Calculated properties

Pb on As's site in α-As2Te3 [C2/m] (on the 4i site with 3 Te neighbours at a mean 2.67 Å, with the pure elements as reservoirs) was studied in DFT-HSE06 (remark: not converged with the cell's size; not checked against measurements), where its defect formation energy of the +1 charge state for EF at the valence band edge equals -0.37 eV.

An Ag atom occupying a Pb lattice site in tetragonal perovskite PbTiO3 (dopant-favourable growth limit, (Δμ_Ag, Δμ_Pb) = (0, -1.59) eV with respect to the elements) was studied in r2SCAN with HSE06 band edges (remark: not checked against measurements), where its defect formation energy of the +1 charge state for EF at the valence band edge equals 1.38 eV, its defect formation energy of the -1 charge state for EF at the valence band edge equals 2.00 eV and its formation energy with the Fermi level at midgap equals 0.48 eV.

Ru at an interstitial site in ordered GeSe0.25S0.75 [P-1] (atomically ordered alloy, growth limit most favourable to defect formation, ruthenium chemical potential of -1.02 eV measured from the element) was studied in r2SCAN+rVV10 with HSE06 band edges (remark: a lower state may be missing; not checked against measurements), where its defect formation energy of the +3 charge state for EF at the valence band edge equals 1.38 eV, its defect formation energy of the +2 charge state for EF at the valence band edge equals 0.94 eV, its defect formation energy of the +1 charge state for EF at the valence band edge equals 1.53 eV, its defect formation energy of the 0 charge state for EF at the valence band edge equals 2.29 eV, its defect formation energy of the -1 charge state for EF at the valence band edge equals 3.11 eV and its defect formation energy of the -2 charge state for EF at the valence band edge equals 4.05 eV.

K at an interstitial site in ZnSe (growth conditions chosen to minimise the dopant's formation energy, K chemical potential -1.4 eV referenced to the element) was studied in r2SCAN with HSE06 band edges (remark: a lower state may be missing; not checked against measurements), where its defect formation energy of the +1 charge state for EF at the valence band edge equals 1.44 eV and its formation energy with the Fermi level at midgap equals 2.65 eV.

Interstitial W in beta-MoSi2 [P6222] (in the growth that favours it most, with chemical potentials relative to the elements of -0.25 eV for W) was studied in r2SCAN with HSE06 band edges (remark: an unsure finite-size correction; a lower state may be missing; not checked against measurements), where its defect formation energy of the -4 charge state for EF at the valence band edge equals 11.52 eV.

Within r2SCAN with HSE06 band edges + a hydrogenic model with r2SCAN's band mass, a Bi atom occupying a Ba lattice site in tetragonal perovskite BaTiO3 (dopant-favourable growth limit, (Δμ_Bi, Δμ_Ba) = (0, -4.69) eV with respect to the elements) (remark: the perfect host is probably unstable at 0 K; not checked against measurements) is found to have a defect formation energy of the 0 charge state for EF at the valence band edge of 0.81 eV.

A Se atom occupying an O lattice site in ordered Hf0.5Zr0.5O2 [Cmmm] (at the 4j Wyckoff position with 2 Hf and 1 Zr nearest neighbors averaging 2.10 Å, under the most favorable growth conditions for the defect, Δμ_Se = -0.21 eV and Δμ_O = -3.46 eV with respect to the pure elements) was studied in r2SCAN with HSE06 band edges (remark: the host itself is unstable; the chemical potentials are unsure; an unsure finite-size correction; not checked against measurements), where its defect formation energy of the +5 charge state for EF at the valence band edge equals -6.48 eV.

Within r2SCAN+rVV10 with HSE06 band edges, interstitial W in cristobalite-like GeSe2 [I-42d] (in the growth that favours it most, with chemical potentials relative to the elements of -1 eV for W) (remark: a lower state may be missing; an unsure finite-size correction; not checked against measurements) is found to have a defect formation energy of the +4 charge state for EF at the valence band edge of 2.34 eV and a defect formation energy of the +3 charge state for EF at the valence band edge of 1.38 eV.

Within r2SCAN+rVV10 with HSE06 band edges, a Fe atom occupying a Mo lattice site in 2H-MoTe2 [P63/mmc] (dopant-favourable growth limit, (Δμ_Fe, Δμ_Mo) = (-0.1, -0.72) eV with respect to the elements) (remark: not checked against measurements) is found to have a defect formation energy of the +1 charge state for EF at the valence band edge of 0.91 eV, a defect formation energy of the 0 charge state for EF at the valence band edge of 1.31 eV, a defect formation energy of the -1 charge state for EF at the valence band edge of 2.07 eV, a defect formation energy of the -2 charge state for EF at the valence band edge of 3.32 eV and a formation energy with the Fermi level at midgap of 1.31 eV.

Within r2SCAN with HSE06 band edges, a Pt atom occupying an Al lattice site in Al7BN8 [Cm] (ordered alloy, 4-fold N-coordinated 4b site, mean host bond length 1.90 Å, optimal growth conditions for incorporation on this site, μ(Pt) = -0.25 eV and μ(Al) = -2.23 eV with respect to the elements) (remark: the host itself is unstable; the chemical potentials are unsure; an unsure finite-size correction; not checked against measurements) is found to have a defect formation energy of the +3 charge state for EF at the valence band edge of 1.40 eV and a defect formation energy of the -3 charge state for EF at the valence band edge of 14.22 eV.

Within r2SCAN with HSE06 band edges, Al at an interstitial site in A-type La2O3 (growth conditions chosen to minimise the dopant's formation energy, Al chemical potential -0.43 eV referenced to the element) (remark: a lower state may be missing; not checked against measurements) is found to have a defect formation energy of the 0 charge state for EF at the valence band edge of 4.96 eV and a defect formation energy of the -1 charge state for EF at the valence band edge of 9.78 eV.

Within r2SCAN with HSE06 band edges, an Ag atom occupying a Zr lattice site in ordered PbZr0.5Ti0.5O3 [R3m] (dopant-favourable growth limit, (Δμ_Ag, Δμ_Zr) = (0, -9.04) eV with respect to the elements) (remark: not checked against measurements) is found to have a defect formation energy of the -2 charge state for EF at the valence band edge of 4.95 eV, a defect formation energy of the -3 charge state for EF at the valence band edge of 6.18 eV and a formation energy with the Fermi level at midgap of 0.36 eV.

Within r2SCAN with HSE06 band edges, a Co atom occupying an Al lattice site in ordered In0.25Al0.75As [P-43m] (atomically ordered alloy, growth limit most favourable to defect formation, cobalt and aluminum chemical potentials of -0.17 and -0.91 eV, respectively, measured from the elements) (remark: not checked against measurements) is found to have a defect formation energy of the +2 charge state for EF at the valence band edge of 1.74 eV, a defect formation energy of the +1 charge state for EF at the valence band edge of 1.33 eV, a defect formation energy of the 0 charge state for EF at the valence band edge of 1.57 eV, a defect formation energy of the -1 charge state for EF at the valence band edge of 2.11 eV, a defect formation energy of the -2 charge state for EF at the valence band edge of 4.20 eV and a formation energy with the Fermi level at midgap of 1.03 eV.

An Ag atom occupying an Al lattice site in ordered In0.75Al0.25As [P-43m] (atomically ordered alloy, growth limit most favourable to defect formation, silver and aluminum chemical potentials of 0 and -1.22 eV, respectively, measured from the elements) was studied in r2SCAN+rVV10 with HSE06 band edges (remark: not checked against measurements), where its defect formation energy of the -1 charge state for EF at the valence band edge equals 2.23 eV, its defect formation energy of the -2 charge state for EF at the valence band edge equals 2.81 eV and its formation energy with the Fermi level at midgap equals 1.71 eV.

An In atom occupying a Ta lattice site in LiNbO3-type LiTaO3 (dopant-favourable growth limit, (Δμ_In, Δμ_Ta) = (-2.98, -8.51) eV with respect to the elements) was studied in r2SCAN with HSE06 band edges (remark: not checked against measurements), where its defect formation energy of the +2 charge state for EF at the valence band edge equals 1.58 eV.

A Pt atom occupying a Pb lattice site in rock-salt PbSe [Fm-3m] (using elemental reference phases for the atomic chemical potentials) was studied in DFT-HSE06 (remark: a lower state may be missing; a hybrid suits this metal reservoir poorly; not checked against measurements), where its defect formation energy of the +2 charge state for EF at the valence band edge equals 1.46 eV.

Na at an interstitial site in ordered Mg0.5Zn0.5O [Pmc21] (atomically ordered alloy, growth limit most favourable to defect formation, sodium chemical potential of -0.66 eV measured from the element) was studied in r2SCAN with HSE06 band edges + a hydrogenic model with r2SCAN's band mass (remark: a lower state may be missing; the host itself is unstable; the chemical potentials are unsure; not checked against measurements), where its defect formation energy of the 0 charge state for EF at the valence band edge equals 2.68 eV.

A Ce atom occupying a Ga lattice site in GaP (dopant-favourable growth limit, (Δμ_Ce, Δμ_Ga) = (-3.47, -0.95) eV with respect to the elements) was studied in r2SCAN with HSE06 band edges (remark: not checked against measurements), where its defect formation energy of the +1 charge state for EF at the valence band edge equals 2.55 eV, its defect formation energy of the 0 charge state for EF at the valence band edge equals 3.10 eV, its defect formation energy of the -1 charge state for EF at the valence band edge equals 5.51 eV, its defect formation energy of the -2 charge state for EF at the valence band edge equals 8.22 eV and its formation energy with the Fermi level at midgap equals 3.10 eV.

Interstitial Pt in rhombohedral Sb2Te3 [R-3m] (in the growth that favours it most, with chemical potentials relative to the elements of -1.14 eV for Pt) was studied in r2SCAN+rVV10 with HSE06 band edges (remark: an unsure finite-size correction; a lower state may be missing; not checked against measurements), where its defect formation energy of the +2 charge state for EF at the valence band edge equals 2.12 eV, its defect formation energy of the 0 charge state for EF at the valence band edge equals 1.72 eV and its formation energy with the Fermi level at midgap equals 1.72 eV.

Br on Sb's site in zinc-blende GaSb [F-43m] (in the growth that favours it most, with chemical potentials relative to the elements of -1.26 eV for Br and -0.42 eV for Sb) was studied in r2SCAN+rVV10 with HSE06 band edges (remark: an unsure finite-size correction; not converged with the cell's size; not checked against measurements), where its defect formation energy of the 0 charge state for EF at the valence band edge equals 2.35 eV.

A Hf atom occupying an Al lattice site in luzonite Ga0.75Al0.25As [P-43m] (atomically ordered alloy, growth limit most favourable to defect formation, hafnium and aluminum chemical potentials of -1.46 and -0.41 eV, respectively, measured from the elements) was studied in r2SCAN with HSE06 band edges (remark: not checked against measurements), where its defect formation energy of the +1 charge state for EF at the valence band edge equals 1.18 eV, its defect formation energy of the 0 charge state for EF at the valence band edge equals 2.57 eV, its defect formation energy of the -1 charge state for EF at the valence band edge equals 4.39 eV and its formation energy with the Fermi level at midgap equals 2.02 eV.

Within r2SCAN with HSE06 band edges, a Cd atom occupying a Zr lattice site in zircon (ZrSiO4) (dopant-favourable growth limit, (Δμ_Cd, Δμ_Zr) = (-1.59, -9.21) eV with respect to the elements) (remark: not checked against measurements) is found to have a defect formation energy of the 0 charge state for EF at the valence band edge of 5.45 eV, a defect formation energy of the -2 charge state for EF at the valence band edge of 7.22 eV and a formation energy with the Fermi level at midgap of 0.77 eV.

Pd on Hf's site in 1T-HfS2 [P-3m1] (in the growth that favours it most, with chemical potentials relative to the elements of -0.79 eV for Pd and -5.1 eV for Hf) was studied in r2SCAN+rVV10 with HSE06 band edges (remark: not checked against measurements), where its defect formation energy of the 0 charge state for EF at the valence band edge equals 1.05 eV and its formation energy with the Fermi level at midgap equals 1.05 eV.

Within r2SCAN with HSE06 band edges, Na at an interstitial site in antiferroelectric PbZrO3 (growth conditions chosen to minimise the dopant's formation energy, Na chemical potential -1.56 eV referenced to the element) (remark: a lower state may be missing; not checked against measurements) is found to have a defect formation energy of the +1 charge state for EF at the valence band edge of -0.35 eV and a formation energy with the Fermi level at midgap of 1.57 eV.

Within r2SCAN with HSE06 band edges, a Mn atom occupying a Ge lattice site in quartz-type GeO2 (dopant-favourable growth limit, (Δμ_Mn, Δμ_Ge) = (-4.29, -3.08) eV with respect to the elements) (remark: not checked against measurements) is found to have a defect formation energy of the +2 charge state for EF at the valence band edge of -0.86 eV, a defect formation energy of the +1 charge state for EF at the valence band edge of -0.41 eV, a defect formation energy of the 0 charge state for EF at the valence band edge of 2.06 eV, a defect formation energy of the -1 charge state for EF at the valence band edge of 6.04 eV, a defect formation energy of the -2 charge state for EF at the valence band edge of 11.55 eV and a formation energy with the Fermi level at midgap of 2.06 eV.

Within DFT-HSE06, As at an interstitial site in rhombohedral Bi2Se3 (using elemental reference phases for the atomic chemical potentials) (remark: a lower state may be missing; the guest may have taken a host atom's site; not checked against measurements) is found to have a defect formation energy of the +1 charge state for EF at the valence band edge of 1.42 eV.

Within DFT-HSE06, an Ir atom occupying a C lattice site in Si2CN4 [Aea2] (using elemental reference phases for the atomic chemical potentials) (remark: a hybrid suits this metal reservoir poorly; not checked against measurements) is found to have a defect formation energy of the -3 charge state for EF at the valence band edge of 17.43 eV and a defect formation energy of the -4 charge state for EF at the valence band edge of 23.01 eV.

Within r2SCAN+rVV10 with HSE06 band edges, Bi on Sb's site in Al2SbAs [P-4m2] (an ordered alloy, in the growth that favours it most, with chemical potentials relative to the elements of 0 eV for Bi and -0.48 eV for Sb) (remark: the defect may not keep this charge in a larger cell; not checked against measurements) is found to have a defect formation energy of the +2 charge state for EF at the valence band edge of 0.86 eV and a defect formation energy of the +1 charge state for EF at the valence band edge of 0.30 eV.

Within r2SCAN+rVV10 with HSE06 band edges, a Gd atom occupying a Sb lattice site in BiSbTe3 [P2/m] (atomically ordered alloy, growth limit most favourable to defect formation, gadolinium and antimony chemical potentials of -3.86 and 0 eV, respectively, measured from the elements) (remark: an unsure finite-size correction; the guest's 4f shell is frozen; not checked against measurements) is found to have a defect formation energy of the 0 charge state for EF at the valence band edge of 0.25 eV and a formation energy with the Fermi level at midgap of 0.25 eV.

Pt at an interstitial site in ordered GeSe0.75S0.25 [P-1] (atomically ordered alloy, growth limit most favourable to defect formation, platinum chemical potential of -1.48 eV measured from the element) was studied in r2SCAN+rVV10 with HSE06 band edges (remark: a lower state may be missing; not checked against measurements), where its defect formation energy of the +3 charge state for EF at the valence band edge equals 1.76 eV, its defect formation energy of the +2 charge state for EF at the valence band edge equals 1.27 eV, its defect formation energy of the +1 charge state for EF at the valence band edge equals 1.65 eV, its defect formation energy of the 0 charge state for EF at the valence band edge equals 1.64 eV and its formation energy with the Fermi level at midgap equals 1.64 eV.

Li at an interstitial site in α-GeSe (growth conditions chosen to minimise the dopant's formation energy, Li chemical potential -2.04 eV referenced to the element) was studied in r2SCAN+rVV10 with HSE06 band edges (remark: a lower state may be missing; not checked against measurements), where its defect formation energy of the +1 charge state for EF at the valence band edge equals 0.62 eV and its formation energy with the Fermi level at midgap equals 1.30 eV.

An Ag atom occupying an Al lattice site in ordered Sc0.125Al0.875N [Cm] (ordered alloy, Wyckoff position 2a, neighbors: 4 N, mean distance 1.91 Å, optimal growth conditions for incorporation on this site, element-referenced chemical potentials Ag: 0 eV, Al: -2.23 eV) was studied in r2SCAN with HSE06 band edges (remark: the host itself is unstable; the chemical potentials are unsure; the defect may not keep this charge in a larger cell; an unsure finite-size correction; not checked against measurements), where its defect formation energy of the +3 charge state for EF at the valence band edge equals 4.50 eV.